DFT results

At the r2SCAN+U level, rhombohedral NaLi2VF6 (R3) shows a m_e* (DOS) of 29 m0, an electron effective density of states (Nc) at 300 K of 3.8e+21 cm^-3, an energy separation to the next conduction band of the same spin of 2.19 eV, an energy of the opposite-spin conduction band minimum above the CBM of 1.25 eV, a m_dh* of 37 m0 and an effective DOS N_v (T = 300 K) of 5.7e+21 cm^-3.
According to r²SCAN, tetragonal disilver sulfate (I-42m) has a m_e* (DOS) of 0.50 m0, an electron effective density of states (Nc) at 300 K of 8.9e+18 cm^-3, an energy separation to the next conduction band of 4.45 eV, a m_h* of 1.1 m0, a m_dh* of 1.2 m0 and an effective DOS N_v (T = 300 K) of 3.2e+19 cm^-3.
At the r2SCAN+rVV10 level, monoclinic Ca2PbSnCl8 (P2/m) shows a m_e* (DOS) of 1.3 m0, an electron effective density of states (Nc) at 300 K of 3.6e+19 cm^-3, an energy separation to the next conduction band of 0.43 eV, a m_h* of 1.8 m0, a m_dh* of 2.7 m0 and an effective DOS N_v (T = 300 K) of 1.1e+20 cm^-3.
According to r2SCAN+U, trigonal PbCuNiF6 (P-31c) has a m_e* (DOS) of 27 m0, an electron effective density of states (Nc) at 300 K of 3.6e+21 cm^-3, an energy separation to the next conduction band of the same spin of 0.00 eV, a m_h* of 27 m0, a m_dh* of 16 m0 and an effective DOS N_v (T = 300 K) of 1.6e+21 cm^-3.
According to r2SCAN+rVV10, trigonal CaMg5Bi4 (P-3m1) has a m_e* (DOS) of 1.2 m0, an electron effective density of states (Nc) at 300 K of 3.1e+19 cm^-3, an energy separation to the next conduction band of 0.48 eV, a m_h* of 0.24 m0, a m_dh* of 0.44 m0 and an effective DOS N_v (T = 300 K) of 7.3e+18 cm^-3.
At the r2SCAN+U level, MnCr3P6Te2O24 (P1) shows a m_e* (DOS) of 11 m0, an electron effective density of states (Nc) at 300 K of 8.9e+20 cm^-3, an energy separation to the next conduction band of the same spin of 0.76 eV, an energy of the opposite-spin conduction band minimum above the CBM of 0.49 eV, a m_h* of 22 m0 and a m_dh* of 11 m0.
At the r²SCAN level, orthorhombic RbCd2F5 (Immm) shows a m_e* (DOS) of 0.48 m0, an electron effective density of states (Nc) at 300 K of 8.2e+18 cm^-3, an energy separation to the next conduction band of 3.97 eV, a m_h* of 9.9 m0, a m_dh* of 24 m0 and an effective DOS N_v (T = 300 K) of 3e+21 cm^-3.
According to r²SCAN, Y2RuO6 (P21/c) has a m_e* (DOS) of 1.7 m0, an electron effective density of states (Nc) at 300 K of 5.4e+19 cm^-3, an energy separation to the next conduction band of the same spin of 0.56 eV, a m_h* of 8.8 m0, a m_dh* of 13 m0 and an effective DOS N_v (T = 300 K) of 1.1e+21 cm^-3.
According to r2SCAN+rVV10, orthorhombic Ba4SeS3 (Cmmm) has a m_e* (DOS) of 1.0 m0, an electron effective density of states (Nc) at 300 K of 2.7e+19 cm^-3, an energy separation to the next conduction band of 0.00 eV, a m_h* of 0.92 m0, a m_dh* of 2.0 m0 and an effective DOS N_v (T = 300 K) of 7.2e+19 cm^-3.
At the r2SCAN+rVV10 level, trigonal Mg5O(OH)8 (P-3m1) shows a m_e* (DOS) of 0.46 m0, an electron effective density of states (Nc) at 300 K of 7.8e+18 cm^-3, an energy separation to the next conduction band of 0.16 eV, a m_h* of 3.2 m0, a m_dh* of 4.2 m0 and an effective DOS N_v (T = 300 K) of 2.1e+20 cm^-3.
At the r²SCAN level, triclinic BaAg(SeO4)2 (P-1) shows a m_e* (DOS) of 15 m0, an electron effective density of states (Nc) at 300 K of 1.5e+21 cm^-3, an energy separation to the next conduction band of the same spin of 2.57 eV, a m_h* of 6.1 m0, a m_dh* of 7.5 m0 and an effective DOS N_v (T = 300 K) of 5.2e+20 cm^-3.
According to r2SCAN+U, monoclinic MgNiP2O7 (C2) has a m_e* (DOS) of 24 m0, an electron effective density of states (Nc) at 300 K of 3e+21 cm^-3, an energy separation to the next conduction band of the same spin of 0.16 eV, a m_h* of 12 m0, a m_dh* of 17 m0 and an effective DOS N_v (T = 300 K) of 1.8e+21 cm^-3.